Simulation summary

formula & space group & method & electronic part of the relative permittivity at the r²SCAN level \\
\hline
Ba₂LuBiO₆ & Fm-3m & r²SCAN & 4.47 \\
TlBAs₂ & I-42d & r²SCAN & 17.88 \\